r²SCAN run on SnGe4S2Se3 (R3m), (11-20) surface, 3.9 Å film finished: EA = 3.85 eV
PBEsol run on ordered In0.5Al1.5NAs (P3m1), (11-20) face, 3.6 Å film finished: EA = 3.61 eV